[DFT-PBEsol] Cs3RbF4 in Im-3m: compression modulus = 32 GPa
[SevenNet-0 (machine-learned potential)] monoclinic TiNbO4 in C2/m: compression modulus = 140 GPa